DFT results

With GGA-PBEsol, we obtain for Sc4Se3S2 (C2/m, No. 12) a shear modulus μ of 44 GPa and an E of 109 GPa.
Calculations on YScO2(O2) (C2/m) with r²SCAN yield a largest principal value of the r2SCAN BTE lattice thermal conductivity tensor at 300 K of 14.62 W/mK.
Calculations on Ca2Sc2Sn2O (I4/mmm) with r2SCAN+rVV10 yield a shear modulus μ of 44 GPa and an E of 108 GPa.
With r²SCAN, we obtain for V3GeC2 (P63/mmc, No. 194) a calculated density of 6.37 g/cm3, a signed distance to the hull of all other phases (positive above) of 33 meV atom⁻¹, a crystal binding energy relative to isolated atoms of 6.06 eV atom⁻¹ and an electronic density of states at the Fermi level N(E_F) of 0.70 per eV per atom.
Calculations on AuCu3-type ScIn3 (Pm-3m, No. 221) with Meep, on r2SCAN+rVV10 yield a 248 nm extinction ratio as a wire-grid polarizer of 25.0 dB and a wire-grid transmission for the passed polarisation at 248 nm of 57 %.
Calculations on Na4Sc3InSi8O24 (P2) with HSE yield a bandgap calculated with spin–orbit coupling (SOC) of 6.65 eV.
With r²SCAN, we obtain for YCo4Ge6 (I-42m, No. 121) a γ_min for Γ-point modes with ω > 50 cm⁻¹ of 0.99, a Grüneisen parameter γ of the highest Γ-point mode of 2.11, a frequency shift per unit pressure of the highest Gamma-point phonon of 5.00 cm⁻¹ per GPa, a highest Γ-point phonon frequency without LO–TO splitting of 339 1/cm, a pressure-induced shift rate of the highest-frequency Raman peak of 5.00 cm⁻¹ per GPa and a bulk modulus from hydrostatic compression of 143 GPa.
With Boltzmann equation in r2SCAN, we obtain for Y2ScN3 (P-3m1, No. 164) a ratio of coherence conductivity κ_c to total lattice thermal conductivity κ_L at 300 K (BTE with the r2SCAN functional) of 4.01 %, a κ_L anisotropy (max/min) at 300 K from the r²SCAN phonon BTE of 1.08, a smallest principal value of the lattice thermal conductivity tensor at 300 K from the Boltzmann transport equation with r²SCAN of 11.27 W/mK, a mean relative phonon linewidth at 300 K (BTE, r2SCAN) of 2.13 % and a κ_l,avg (300 K, phonon BTE, r2SCAN) of 11.84 W/mK.
Calculations on monoclinic DyNbO4 with r2SCAN0 yield a high-frequency dielectric constant ε_∞ of 4.09, a lowest optical phonon frequency ω_opt(Γ) of 123 1/cm and a highest optical phonon frequency for q → 0 including the nonanalytic term of 879 1/cm.
Calculations on the (21-1) surface of HfZr4N (C2/c, No. 15) with r²SCAN yield a specific surface energy of 2.0 J m⁻².
With r²SCAN, we obtain for IrB (P-6m2) a calculated density of 15.67 g/cm3, a signed distance to the hull of all other phases (positive above) of 46 meV atom⁻¹, a crystal binding energy relative to isolated atoms of 6.87 eV atom⁻¹ and an electronic density of states at the Fermi level N(E_F) of 0.41 per eV per atom.
With HSE, we obtain for perovskite YRuO3 a highest Γ-point phonon frequency without LO–TO splitting (HSE06) of 677 1/cm, a HSE06 I_IR of the most intense line of 818 km/mol per formula unit, a summed intensity of all IR-active modes per unit volume with the HSE06 hybrid functional of 69.57 km/mol per Å³, a fraction of the total IR intensity in the strongest line (HSE06) of 21 % and a position of the strongest IR peak (HSE06) of 577 1/cm.